Computed values

MgCd2S3 (space group Cmc21)
functional: HSE
Nv*K* for holes (HSE06): 1.3
hole mass mh along the lowest-mass direction with the HSE06 hybrid functional: 1.46 m_e
largest eigenvalue of the HSE06 hole effective mass tensor: 1.59 m_e
smallest HSE06 direct gap between the top two valence bands near the band edge: 0.01 eV
assured HSE06 complexity factor for holes: 1.3
assured hole density-of-states effective mass (HSE06): 1.80 m_e

ZnAlAsSe (space group R3m)
functional: HSE
Nv*K* for holes (HSE06): 1.1
hole mass mh along the lowest-mass direction with the HSE06 hybrid functional: 0.38 m_e
largest eigenvalue of the HSE06 hole effective mass tensor: 1.53 m_e
smallest HSE06 direct gap between the top two valence bands near the band edge: 0.08 eV
assured HSE06 complexity factor for holes: 1.1
assured hole density-of-states effective mass (HSE06): 0.53 m_e

GaOF (space group Pmn21)
functional: HSE
Nv*K* for holes (HSE06): 1.7
hole mass mh along the lowest-mass direction with the HSE06 hybrid functional: 0.75 m_e
largest eigenvalue of the HSE06 hole effective mass tensor: 9.54 m_e
smallest HSE06 direct gap between the top two valence bands near the band edge: 0.87 eV
assured HSE06 complexity factor for holes: 1.6
assured hole density-of-states effective mass (HSE06): 2.03 m_e

Ga4Se3S (space group P63mc)
functional: HSE
Nv*K* for holes (HSE06): 2.5
hole mass mh along the lowest-mass direction with the HSE06 hybrid functional: 0.17 m_e
largest eigenvalue of the HSE06 hole effective mass tensor: 1.73 m_e
smallest HSE06 direct gap between the top two valence bands near the band edge: 0.29 eV
assured HSE06 complexity factor for holes: 2.5
assured hole density-of-states effective mass (HSE06): 0.78 m_e

MgZn3Se4 (space group I-42m)
functional: HSE
Nv*K* for holes (HSE06): 1.9
hole mass mh along the lowest-mass direction with the HSE06 hybrid functional: 0.78 m_e
largest eigenvalue of the HSE06 hole effective mass tensor: 0.78 m_e
smallest HSE06 direct gap between the top two valence bands near the band edge: 0.00 eV
assured HSE06 complexity factor for holes: 1.9
assured hole density-of-states effective mass (HSE06): 1.20 m_e

chalcopyrite cadmium tin arsenide
functional: HSE
Nv*K* for holes (HSE06): 0.7
hole mass mh along the lowest-mass direction with the HSE06 hybrid functional: 0.25 m_e
largest eigenvalue of the HSE06 hole effective mass tensor: 0.43 m_e
smallest HSE06 direct gap between the top two valence bands near the band edge: 0.05 eV
assured HSE06 complexity factor for holes: 0.7
assured hole density-of-states effective mass (HSE06): 0.29 m_e

chalcopyrite silver aluminium selenide (space group I-42d)
functional: HSE
Nv*K* for holes (HSE06): 1.2
hole mass mh along the lowest-mass direction with the HSE06 hybrid functional: 0.73 m_e
largest eigenvalue of the HSE06 hole effective mass tensor: 1.09 m_e
smallest HSE06 direct gap between the top two valence bands near the band edge: 0.21 eV
assured HSE06 complexity factor for holes: 1.2
assured hole density-of-states effective mass (HSE06): 1.05 m_e

α-tin monosulfide (space group Pnma)
functional: HSE
Nv*K* for holes (HSE06): 3.1
hole mass mh along the lowest-mass direction with the HSE06 hybrid functional: 0.31 m_e
largest eigenvalue of the HSE06 hole effective mass tensor: 3.10 m_e
smallest HSE06 direct gap between the top two valence bands near the band edge: 0.00 eV
assured HSE06 complexity factor for holes: 3.1
assured hole density-of-states effective mass (HSE06): 1.02 m_e

silver tin tungsten sulfide (Ag6SnWS8) (space group F-43m)
functional: HSE
Nv*K* for holes (HSE06): 4.5
hole mass mh along the lowest-mass direction with the HSE06 hybrid functional: 1.70 m_e
largest eigenvalue of the HSE06 hole effective mass tensor: 1.70 m_e
smallest HSE06 direct gap between the top two valence bands near the band edge: 0.01 eV
assured HSE06 complexity factor for holes: 4.5
assured hole density-of-states effective mass (HSE06): 4.65 m_e

zinc beryllium telluride (ZnBeTe2) (space group P-4m2)
functional: HSE
Nv*K* for holes (HSE06): 0.8
hole mass mh along the lowest-mass direction with the HSE06 hybrid functional: 0.38 m_e
largest eigenvalue of the HSE06 hole effective mass tensor: 0.52 m_e
smallest HSE06 direct gap between the top two valence bands near the band edge: 0.09 eV
assured HSE06 complexity factor for holes: 0.8
assured hole density-of-states effective mass (HSE06): 0.35 m_e

SnAs2S6 (space group R3)
functional: HSE
Nv*K* for holes (HSE06): 3.2
hole mass mh along the lowest-mass direction with the HSE06 hybrid functional: 1.51 m_e
largest eigenvalue of the HSE06 hole effective mass tensor: 1.54 m_e
smallest HSE06 direct gap between the top two valence bands near the band edge: 0.20 eV
assured HSE06 complexity factor for holes: 3.2
assured hole density-of-states effective mass (HSE06): 3.29 m_e

chalcopyrite ZnSnAs2 (space group I-42d)
functional: HSE
Nv*K* for holes (HSE06): 1.7
hole mass mh along the lowest-mass direction with the HSE06 hybrid functional: 0.37 m_e
largest eigenvalue of the HSE06 hole effective mass tensor: 0.37 m_e
smallest HSE06 direct gap between the top two valence bands near the band edge: 0.01 eV
assured HSE06 complexity factor for holes: 1.7
assured hole density-of-states effective mass (HSE06): 0.53 m_e

Tl2SnP2S6 (space group P-3m1)
functional: HSE
Nv*K* for holes (HSE06): 5.5
hole mass mh along the lowest-mass direction with the HSE06 hybrid functional: 0.34 m_e
largest eigenvalue of the HSE06 hole effective mass tensor: 1.28 m_e
smallest HSE06 direct gap between the top two valence bands near the band edge: 0.00 eV
assured HSE06 complexity factor for holes: 5.5
assured hole density-of-states effective mass (HSE06): 2.06 m_e

magnesium cadmium oxide (MgCdO2) (space group R-3m)
functional: HSE
Nv*K* for holes (HSE06): 21.2
hole mass mh along the lowest-mass direction with the HSE06 hybrid functional: 0.72 m_e
largest eigenvalue of the HSE06 hole effective mass tensor: 1.97 m_e
smallest HSE06 direct gap between the top two valence bands near the band edge: 0.00 eV
assured HSE06 complexity factor for holes: 5.3
assured hole density-of-states effective mass (HSE06): 4.93 m_e

RhSbS (space group P213)
functional: HSE
Nv*K* for holes (HSE06): 5.9
hole mass mh along the lowest-mass direction with the HSE06 hybrid functional: 0.40 m_e
largest eigenvalue of the HSE06 hole effective mass tensor: 0.40 m_e
smallest HSE06 direct gap between the top two valence bands near the band edge: 0.24 eV
assured HSE06 complexity factor for holes: 5.9
assured hole density-of-states effective mass (HSE06): 1.31 m_e

alpha-gallium germanium telluride
functional: HSE
Nv*K* for holes (HSE06): 1.4
hole mass mh along the lowest-mass direction with the HSE06 hybrid functional: 0.10 m_e
largest eigenvalue of the HSE06 hole effective mass tensor: 0.57 m_e
smallest HSE06 direct gap between the top two valence bands near the band edge: 0.57 eV
assured HSE06 complexity factor for holes: 1.4
assured hole density-of-states effective mass (HSE06): 0.28 m_e

mercury aluminum telluride (HgAl2Te4) (space group I-4)
functional: HSE
Nv*K* for holes (HSE06): 0.7
hole mass mh along the lowest-mass direction with the HSE06 hybrid functional: 0.52 m_e
largest eigenvalue of the HSE06 hole effective mass tensor: 0.74 m_e
smallest HSE06 direct gap between the top two valence bands near the band edge: 0.08 eV
assured HSE06 complexity factor for holes: 0.7
assured hole density-of-states effective mass (HSE06): 0.48 m_e

strontium zinc oxide (SrZn2O3) (space group Immm)
functional: HSE
Nv*K* for holes (HSE06): 5.1
hole mass mh along the lowest-mass direction with the HSE06 hybrid functional: 0.45 m_e
largest eigenvalue of the HSE06 hole effective mass tensor: 5.51 m_e
smallest HSE06 direct gap between the top two valence bands near the band edge: 0.63 eV
assured HSE06 complexity factor for holes: 5.1
assured hole density-of-states effective mass (HSE06): 3.27 m_e

AgIn2AsSe2 (space group I-4m2)
functional: HSE
Nv*K* for holes (HSE06): 0.7
hole mass mh along the lowest-mass direction with the HSE06 hybrid functional: 0.51 m_e
largest eigenvalue of the HSE06 hole effective mass tensor: 0.82 m_e
smallest HSE06 direct gap between the top two valence bands near the band edge: 0.09 eV
assured HSE06 complexity factor for holes: 0.7
assured hole density-of-states effective mass (HSE06): 0.44 m_e

cobalt antimony sulfide (CoSbS) (space group P213)
functional: HSE
Nv*K* for holes (HSE06): 6.1
hole mass mh along the lowest-mass direction with the HSE06 hybrid functional: 0.41 m_e
largest eigenvalue of the HSE06 hole effective mass tensor: 0.41 m_e
smallest HSE06 direct gap between the top two valence bands near the band edge: 0.50 eV
assured HSE06 complexity factor for holes: 6.1
assured hole density-of-states effective mass (HSE06): 1.38 m_e

B1 strontium telluride
functional: HSE
Nv*K* for holes (HSE06): 1.8
hole mass mh along the lowest-mass direction with the HSE06 hybrid functional: 0.52 m_e
largest eigenvalue of the HSE06 hole effective mass tensor: 0.52 m_e
smallest HSE06 direct gap between the top two valence bands near the band edge: 0.00 eV
assured HSE06 complexity factor for holes: 1.8
assured hole density-of-states effective mass (HSE06): 0.76 m_e

In2GeS4 (space group C2/m)
functional: HSE
Nv*K* for holes (HSE06): 4.9
hole mass mh along the lowest-mass direction with the HSE06 hybrid functional: 0.29 m_e
largest eigenvalue of the HSE06 hole effective mass tensor: 2.63 m_e
smallest HSE06 direct gap between the top two valence bands near the band edge: 1.17 eV
assured HSE06 complexity factor for holes: 1.9
assured hole density-of-states effective mass (HSE06): 0.73 m_e

Ag3PSe4 (space group Pmn21)
functional: HSE
Nv*K* for holes (HSE06): 3.1
hole mass mh along the lowest-mass direction with the HSE06 hybrid functional: 0.58 m_e
largest eigenvalue of the HSE06 hole effective mass tensor: 4.95 m_e
smallest HSE06 direct gap between the top two valence bands near the band edge: 0.00 eV
assured HSE06 complexity factor for holes: 3.1
assured hole density-of-states effective mass (HSE06): 2.30 m_e